Task: estimate the r2SCAN+rVV10 result for ordered W₀.₂₅Mo₀.₇₅Te₂ (space group No. 6) (-1% uniaxial strain along [010]).
Answer: electronic DOS in a window of about ±0.4 eV centered on the Fermi energy 0.316 states/eV per atom